DFT results

## Y6Cu6TeSe2 [P-62m]
LDA results
remark: doubtful: it includes the strain energy of another functional's geometry
mixing energy relative to Y₂Cu₂Te and Y₂Cu₂Se in the P6̄m2 structure: 5.764 meV per atom